CH3NC(CH3)O(a) → CH3C(O)NCH2(a) + H(a) on the Ru(10-15) facet was studied in harmonic transition-state theory on rev-vdW-DF2 (remark: this method missed its lab check on barriers), where its log10(kf/s⁻¹) at 200 °C equals 6.1, its log10(kf/s⁻¹) at 300 °C equals 7.3, its log10(kf/s⁻¹) at 400 °C equals 8.1 and its common logarithm of the rate constant of the back reaction in s⁻¹ per site, at 300 °C and unit coverages equals 5.8.